r²SCAN gives MgZr3NiIr2Al2 (Amm2, orthorhombic) a magnitude of e²qQ/h at the Ni site of 9.80 MHz, a highest-frequency Ni NQR line of 5.10 MHz, a Vzz at the Al nucleus of 0.80 ×10²¹ V/m², a quadrupole asymmetry parameter for aluminum of 0.36, a magnitude of e²qQ/h at the Al site of 2.84 MHz and a highest-frequency Al NQR line of 0.830 MHz.
r²SCAN predicts that Tb2FeGa8 (P4/mmm, tetragonal) has a Tb 5d contribution to N(EF) in states per eV per Tb atom of 0.34, a Fe 3d contribution to N(EF) in states per eV per Fe atom of 0.87, a Ga 4s contribution to N(EF) in states per eV per Ga atom of 0.059 and a Ga 4p contribution to N(EF) in states per eV per Ga atom of 0.18.